Calculated properties

| Formula | Symmetry | Functional | Remark | Mean electronic relative permittivity | Long-wavelength refractive index (mean over directions) | experiment |
|---|---|---|---|---|---|---|
| Au1 I7 Pb2 | P-1, no. 2 | DFT-PBEsol | doubtful | 9.041 | 3.007 | - |
| theta-Al2O3 | - | r2SCAN+D4 | - | 2.973 | 1.724 | Al2O3 (corundum, R-3c): refractive index = 1.76 (average value); Al2O3 (phase not stated): electronic permittivity = 3.1 (square of refractive index) |